formula  symmetry  case  method  isomer shift against InSb (Sb) [mm/s]  quadrupole coupling (Sb) [mm/s]  field gradient Vzz (Sb) [×10²¹ V/m²]  field gradient's asymmetry (Sb)
La₂Ni₄Ge₃Sb  P-4m2, tetragonal  antimony-121 Mössbauer spectra  r2SCAN  1.29  8.88  -20.2  0.00
Mg₂Pd₄InSb  R-3m, rhombohedral  antimony-121 Mössbauer spectra  r2SCAN  1.77  -0.36  0.82  0.00
K₄CuAuSb₂  C2/m, monoclinic  antimony-121 Mössbauer spectra  r2SCAN+rVV10  1.25  -5.48  12.5  0.28
Zr₅Si₂Sb  I4/mcm, tetragonal  antimony-121 Mössbauer spectra  r2SCAN  2.33  -3.07  7.00  0.00
Ni₄BiSb₁₂  Im-3, cubic  antimony-121 Mössbauer spectra  r2SCAN  -1.83  -4.92  11.2  0.91
Bi₂CuSbSe₅  Cmc2₁, orthorhombic  antimony-121 Mössbauer spectra  r2SCAN+rVV10  -6.21  4.09  -9.32  0.10
YbAgSb  Pnma, orthorhombic  antimony-121 Mössbauer spectra  r2SCAN  1.56  -7.38  16.8  0.56
Y5SbS4  Immm  121Sb Mössbauer spectrum  r2SCAN  1.63  1.73  -3.94  0.50
ZnIn₂SnSb₄  I-42m, tetragonal  antimony-121 Mössbauer spectra  r2SCAN+rVV10  0.24  -8.16  18.6  0.53
Cs₂Sc₂Sb₂S  I4/mmm, tetragonal  antimony-121 Mössbauer spectra  r2SCAN+rVV10  0.87  1.69  -3.86  0.00
Ag₅Sb  P-62m, hexagonal  antimony-121 Mössbauer spectra  r2SCAN  -1.46  3.36  -7.66  0.00
Zr6SnSb2  P-62m  121Sb Mössbauer spectrum  r2SCAN  2.29  -2.33  5.32  0.00